Calculated properties

| Formula | Space group | System | Method | Remark | log10 of the carbon solubility (atoms per host atom) at 100 °C | log10 of the carbon solubility (atoms per host atom) at 400 °C | log10 of the carbon solubility (atoms per host atom) at 800 °C |
|---|---|---|---|---|---|---|---|
| ZrN | Fm-3m | interstitial C, C takes a site of N and pushes that atom out, under 1 bar each of CH4 and H2, if no compound forms | PBEsol on rescaled r²SCAN geometries | not checked against measurements | -64.2 | -33.0 | -18.3 |